Simulation summary

formula, space group, functional, result
β-ruthenium tetraphosphide, "P-1, triclinic", r2SCAN meta-GGA, square root of the a-axis mean-square displacement of Ru at 298 K 0.050 angstrom; √⟨u_b²⟩ of Ru at 298 K 0.050 angstrom; rms displacement of Ru along c at 298 K 0.051 angstrom; square root of the a-axis mean-square displacement of P at 298 K 0.060 angstrom; √⟨u_b²⟩ of P at 298 K 0.060 angstrom; rms displacement of P along c at 298 K 0.060 angstrom
Ba3MgRu2O9, "P-3m1, trigonal", r2SCAN meta-GGA, rms displacement of O along c at 298 K 0.078 angstrom; root-mean-square displacement of oxygen perpendicular to the c axis at 298 K 0.079 angstrom
SrMgBiF, "P4/nmm, tetragonal", r2SCAN+rVV10, rms displacement of F along c at 298 K 0.116 angstrom; root-mean-square displacement of fluorine perpendicular to the c axis at 298 K 0.115 angstrom
titanite-type CaSi2O5, -, r2SCAN meta-GGA, square root of the a-axis mean-square displacement of Ca at 298 K 0.083 angstrom; √⟨u_b²⟩ of Ca at 298 K 0.060 angstrom; rms displacement of Ca along c at 298 K 0.092 angstrom; square root of the a-axis mean-square displacement of Si at 298 K 0.057 angstrom; √⟨u_b²⟩ of Si at 298 K 0.053 angstrom; rms displacement of Si along c at 298 K 0.053 angstrom
copper molybdate-III, "P-1, triclinic", r2SCAN meta-GGA, square root of the a-axis mean-square displacement of O at 298 K 0.088 angstrom; √⟨u_b²⟩ of O at 298 K 0.085 angstrom; rms displacement of O along c at 298 K 0.098 angstrom
Mn2SiSe4, Pnma, r2SCAN meta-GGA, square root of the a-axis mean-square displacement of Se at 298 K 0.103 angstrom; √⟨u_b²⟩ of Se at 298 K 0.104 angstrom; rms displacement of Se along c at 298 K 0.094 angstrom
Rb2TiSi3O9, "P6_3/m, hexagonal", r2SCAN meta-GGA, rms displacement of Rb along c at 298 K 0.115 angstrom; root-mean-square displacement of rubidium perpendicular to the c axis at 298 K 0.120 angstrom; rms displacement of Ti along c at 298 K 0.061 angstrom; root-mean-square displacement of titanium perpendicular to the c axis at 298 K 0.070 angstrom; rms displacement of Si along c at 298 K 0.069 angstrom; root-mean-square displacement of silicon perpendicular to the c axis at 298 K 0.065 angstrom
Ca2WO5, "C2, monoclinic", r2SCAN meta-GGA, square root of the a-axis mean-square displacement of Ca at 298 K 0.093 angstrom; √⟨u_b²⟩ of Ca at 298 K 0.091 angstrom; rms displacement of Ca along c at 298 K 0.082 angstrom; square root of the a-axis mean-square displacement of W at 298 K 0.072 angstrom; √⟨u_b²⟩ of W at 298 K 0.086 angstrom; rms displacement of W along c at 298 K 0.068 angstrom
NdMnSbO, "P4/nmm, tetragonal", r2SCAN meta-GGA, rms displacement of O along c at 298 K 0.100 angstrom; root-mean-square displacement of oxygen perpendicular to the c axis at 298 K 0.077 angstrom
BaCuS3, "P2_1, monoclinic", r2SCAN+rVV10, square root of the a-axis mean-square displacement of Ba at 298 K 0.125 angstrom; √⟨u_b²⟩ of Ba at 298 K 0.117 angstrom; rms displacement of Ba along c at 298 K 0.122 angstrom; square root of the a-axis mean-square displacement of Cu at 298 K 0.124 angstrom; √⟨u_b²⟩ of Cu at 298 K 0.127 angstrom; rms displacement of Cu along c at 298 K 0.125 angstrom
Dy3FeGaS7, P63, r2SCAN meta-GGA, rms displacement of S along c at 298 K 0.089 angstrom; root-mean-square displacement of sulfur perpendicular to the c axis at 298 K 0.090 angstrom
Ca3Ga2Sn2SiO12, "I4_1/acd, tetragonal", r2SCAN meta-GGA, rms displacement of Ca along c at 298 K 0.075 angstrom; root-mean-square displacement of calcium perpendicular to the c axis at 298 K 0.078 angstrom; rms displacement of Ga along c at 298 K 0.066 angstrom; root-mean-square displacement of gallium perpendicular to the c axis at 298 K 0.062 angstrom; rms displacement of Sn along c at 298 K 0.057 angstrom; root-mean-square displacement of tin perpendicular to the c axis at 298 K 0.058 angstrom